Computed values

Compound; Symmetry; Theory; Result
Rb2Tl3I5; C2/m; r2SCAN+rVV10; volume 45 Å³/atom
HfAuZn2; Cmcm; r²SCAN; "reflectance (450 nm) 49 %; reflectance (550 nm) 51 %; reflectance (633 nm) 53 %; reflectance (650 nm) 54 %"